With r2SCAN, we obtain for an In atom (neighbours O at 2.12, 2.13, 2.18 and 2.32 Å; nearest metal Ga at 2.97 Å; 1.69 Å from the defect) with the most spin in its sphere at an O vacancy holding one H (charge 0; as H on metal; the missing O was bonded to 1 In, 1 Ga and 1 Zn; nearest metals In at 1.7 Å, Zn at 2.2 Å, Zn at 3.2 Å, In at 3.4 Å and Ga at 3.4 Å) in low-density a-InGaZnO4 (ρ = 4.75 g/cm³) (remark: not checked against measurements; a learned potential made the glass; this method's Ga and In couplings were 30 to 70% too small in two measured radicals; the isotropic part lacks core polarization; this form is never the stable one in HSE06) a ¹¹⁵In isotropic hyperfine coupling constant of 5536 MHz, a ¹¹⁵In hyperfine interaction along the principal axis of weakest coupling of 5439 MHz, a ¹¹⁵In HFCC (intermediate-magnitude principal component) of 5442 MHz and a strongest principal hyperfine coupling to the indium-115 nucleus of 5727 MHz.